Q: What does r2SCAN+SOC give for La$_3$Pd$_4$Pb$_4$ (space group Immm, No. 71)?
A: The density of states within about 0.4 eV of the Fermi energy is 0.600 states/eV per atom.

Q: What does SCAN give for TaRh (space group Pmma, No. 51)?
A: The density of states within about 0.4 eV of the Fermi energy is 0.760 states/eV per atom.